DFT (r2SCAN) predicts that cadmium incorporated on the zinc sublattice (CdZn) (site 2 of 2) in ordered Mg0.25Zn0.75O (Cmmm) (1 of 12 replaced) has a lattice constant a of 6.068 Å, a lattice constant b of 8.579 Å, a lattice constant c of 3.041 Å, a mean distance from the doped site to its 6 nearest neighbours of 2.251 Å and a change in volume per atom of 2.489 %.

hybrid DFT (HSE06) predicts that the RuIr3 (110) surface (P4/mmm) (thickness t = 7.6 Å) has a work function of 5.6 eV.

DFT (r2SCAN) predicts that the CaPb2Te3 (010) surface (Immm) (thickness t = 6.4 Å) has an ionization potential of 4.7 eV.

DFT (r2SCAN) gives neutral vanadium on the tantalum site in TaVPt6 (P4/mmm) (32-site supercell) a density of states within about 0.4 eV of the Fermi level of 0.590 states/eV per atom, a spin polarisation near the Fermi level of 57.31 % and a largest spin moment on one atom of 1.998 μB.

optB88-vdW gives La4PtSeS2 (P2/m) a density of states within about 0.4 eV of the Fermi level of 0.609 states/eV per atom.

rVV10 gives a 2D sheet of PbSnSe2 (R3m) (1-layer-thick film) (remark: doubtful: the gap is so narrow that the bands may be inverted) a mean electron mass of 0.18 electron masses.

DFT (r2SCAN) gives the TaAu5 (100) surface (C2/m) (thickness t = 6.0 Å) a theoretical band gap of 0.0 eV.

PET-MAD-S 1.6 (machine-learned potential) gives Mg4RhAu2Ag (R-3m) an energy of formation of -0.5 eV per atom.

DFT (r2SCAN) gives a neutral Ru-on-Pt antisite in Ru5Pt (P-62m) (36-atom cell) a mean outward shift of the defect site's first shell of neighbours of -0.030 Å and a largest shift of a host atom of 0.031 Å.

HISS gives ScAgSe2 (P212121) a theoretical band gap of 2.1 eV.

DFT (r2SCAN) predicts that Ca5In (P-1) has a density of states within about 0.4 eV of the Fermi level of 0.819 states/eV per atom.

DFT (PBEsol) predicts that BaGe3TeSe3 (Cm) has a hole mass (harmonic mean over directions) of 0.613 m_e.

DFT (r2SCAN) predicts that iron incorporated on the gallium sublattice (FeGa) (site 5 of 6) in Ga6N4PAs (P3m1) (1 of 18 replaced) has a lattice constant a of 3.417 Å, a lattice constant c of 17.03 Å, a mean distance from the doped site to its 4 nearest neighbours of 2.100 Å and a change in volume per atom of -0.387 %.

hybrid DFT (HSE06) predicts that bismuth incorporated on the titanium sublattice (BiTi) in magnesium dititanate (C2/c) (1 of 12 replaced) has a lattice constant a of 10.09 Å, a lattice constant b of 5.155 Å, a lattice constant c of 7.038 Å, a mean distance from the doped site to its 5 nearest neighbours of 2.152 Å and a change in volume per atom of 2.565 %.

mTASK gives VAl4O7 (Cmcm) a largest spin moment on one atom of 2.815 μB.

DFT-LDA predicts that InGa2Sn (P4/nmm) (remark: doubtful) has a density of states within about 0.4 eV of the Fermi level of 0.504 states/eV per atom.

hybrid DFT (HSE06) gives the (100) surface of RhAs (Pnma) (8.4 Å film) a theoretical band gap of 0.0 eV. Measurements on bulk RhAs (B31, Pnma) find a band gap of 0 eV (a metal, no gap).

hybrid DFT (HSE06) predicts that a film, in (100) orientation, of Sr2Ni3 (t ≈ 8 Å, outermost Sr atoms replaced with Eu) has a spin polarisation near the Fermi level of -15.61 % and a largest spin moment on one atom of 6.995 μB.

DFT (r2SCAN) gives the (101) surface of Sc4ZrRh5 (P4/mmm) (12.4 Å film) a work function of 3.5 eV.

DFT-LDA gives the KAgInCl6 (100) surface (C2) (thickness t = 6.9 Å) a density of states within about 0.2 eV of the Fermi level of 0.609 states/eV per atom.

r2SCAN+D3(BJ) gives a 2D sheet of HfZrTi2Se8 (C2/m) (1-layer-thick film) an energy of formation of -1.3 eV per atom.

DFT (PBEsol) gives the NbCrTe5 (010) surface (P2_1/m) (thickness t = 5.7 Å) (remark: doubtful: the gap is so narrow that the bands may be crossed or inverted) a theoretical band gap of 0.1 eV.

hybrid DFT (HSE06) predicts that YAu2Si2 (I4/mmm) has a density of states within about 0.4 eV of the Fermi level of 0.206 states/eV per atom.

optB88-vdW gives platinum incorporated on the iridium sublattice (PtIr) in Sc4Ir2In (R-3m) (1 of 8 replaced) (remark: doubtful: it includes the strain energy of another functional's geometry) a substitution energy of -0.5 eV.

AM05 predicts that RuRh2Co2 (P3m1) has a density of states within about 0.4 eV of the Fermi level of 1.257 states/eV per atom, a spin polarisation near the Fermi level of -7.24 % and a largest spin moment on one atom of 1.689 μB.

DFT (r2SCAN) gives the Ir2In3 (0001) surface (P-3m1) (thickness t = 5.5 Å) a work function of 4.6 eV.

DFT (PBEsol) predicts that RuOsPO5 (C2/c) has an energy of formation of -1.1 eV per atom.

DFT (r2SCAN) predicts that a neutral Sb vacancy in RbLi2SbSe4 (I-42m) (64-atom cell) has a mean outward shift of the defect site's first shell of neighbours of -0.714 Å and a largest shift of a host atom of 1.923 Å.

DFT (PBEsol) gives the Ni2ZrGe2 (100) surface (I4/mmm) (thickness t = 3.8 Å) a density of states within about 0.2 eV of the Fermi level of 0.816 states/eV per atom.

DFT (PBEsol) gives gadolinium incorporated on the barium sublattice (GdBa) in rocksalt barium monoxide (1 of 16 replaced) (remark: doubtful) a net spin moment of the cell of 6.222 μB and a largest spin moment on one atom of 6.870 μB.

DFT (r2SCAN) gives chromium incorporated on the aluminum sublattice (CrAl) in strontium aluminum niobate (Fm-3m) (1 of 4 replaced) a lattice constant a of 7.811 Å, a mean distance from the doped site to its 6 nearest neighbours of 1.950 Å and a change in volume per atom of 0.905 %.

WC gives the AgGeSiP3 (010) surface (Cm) (thickness t = 3.8 Å) an electron affinity of 4.4 eV.